First-principles data

Calculations on Li4Cl3Br (Pm-3m) (-1.2% biaxial strain in the (001) plane) with r2SCAN meta-GGA yield a lowest optical phonon frequency at Γ (imaginary shown as negative) of 90.99 cm-1. With MS2, we obtain for orthorhombic ZnMg4Ag (Cmmm) a computed band-gap energy of 0.0 eV. With r2SCAN meta-GGA, we obtain for trigonal CuAgBr6 (P312) a mean atomic volume of 26 Å^3/atom. With r2SCAN+D3(BJ)-ATM, we obtain for tetragonal PtNaPO4 (I4/mcm) (remark: doubtful) a conduction-band effective mass of 1.90 m₀. With r2SCAN meta-GGA, we obtain for MgCd3S4 (R3m) an εs of 8. Calculations on RuNiPt2 (Fm-3m) with PET-OMat-S (machine-learned potential) yield a lowest optical phonon frequency at Γ (imaginary shown as negative) of 94.54 cm-1. Calculations on cubic HfGe5N8 (F-43m) with r2SCAN meta-GGA yield a mean atomic volume of 11 Å^3/atom. Calculations on YRh2PtB (P4/mmm) with PET-OMat-S (machine-learned potential) (remark: without LO-TO splitting) yield a highest-frequency Γ mode without LO–TO splitting of 568 cm-1. With PET-OMat-S (machine-learned potential), we obtain for tetragonal RuYSi (P4/nmm) a C44 of 38.90 GPa, a VRH Poisson's ratio of 0.268, a longitudinal acoustic velocity (polycrystalline average) of 5.220 km s⁻¹, a transverse acoustic velocity vT in polycrystalline form of 2.941 km s⁻¹ and a Debye temperature from elastic wave velocities of 362.8 K. With PET-OMat-S (machine-learned potential), we obtain for Sc2IrZn (Fm-3m) a mean atomic volume of 18 Å^3/atom. With N12, we obtain for orthorhombic SnZn2CuSr (Imm2) (in the unit cell of SrAuZn2Sn) an electronic density of states near the Fermi level (within about 0.2 eV) of 0.473 states/eV per atom. With r2SCAN meta-GGA, we obtain for monoclinic Rb2CAs2 (C2/m) a mass density of 3.124 g/cm^3, an average nearest-neighbor distance of 2.333 angstrom, a unit-cell parameter a of 7.302 angstrom, a length of lattice vector b of 7.179 angstrom, a lattice parameter c of 7.075 angstrom and a lattice parameter β (conventional cell) of 107.4 deg. With HSE06 hybrid DFT, we obtain for tetragonal ordered Mg0.5Hg0.5SiAs2 (I-4) a ΔEf of -0.2 eV per atom. Calculations on rhombohedral NbLuMg2O6 (R3) with r2SCAN meta-GGA yield a mass density of 5.997 g/cm^3, an average nearest-neighbor distance of 2.001 angstrom, a unit-cell parameter a of 5.275 angstrom, a lattice parameter c of 14.22 angstrom and a ⟨d⟩ from the Lu site to its 6 NNs of 2.224 angstrom. Calculations on In2GaAsSb2 (P-4m2) with PET-OMat-S (machine-learned potential) (remark: without LO-TO splitting) yield a highest-frequency Γ mode without LO–TO splitting of 206 cm-1. With SevenNet-l3i5 (machine-learned potential), we obtain for YNiZn4 (R3m) (on the lattice of YPdZn4) a lowest optical phonon frequency at Γ (imaginary shown as negative) of 45.46 cm-1.